First-principles data

Calculations on La/Mo co-substituted Pca2₁ Hf0.5Zr0.5O2 (La on 12.5% of cation sites, Mo on 6.25% of cation sites) (stress-free, one quasi-random Hf13Zr13La4Mo2O64 cell) with r²SCAN+rVV10 yield an average Z*_Born(La) of 4.36 e, an average Z*_Born(Hf) of 5.30 e, an average Z*_Born(Zr) of 5.36 e, an average Z*_Born(Mo) of 6.08 e and an average Z*_Born(O) of -2.63 e.
With r²SCAN+rVV10, we obtain for polar orthorhombic (Pca21) HfO2 with La on 12.5% of the cation sites and compensating vacancies on 3.12% of the O sites, with the dopants filling adjacent cation planes in turn, normal to the polar phase's c axis (stress-free, Hf28La4O62 cell) (remark: the polar phase is strongly distorted) an average Z*_Born(La) of 4.20 e, an average Z*_Born(Hf) of 5.16 e and an average Z*_Born(O) of -2.60 e.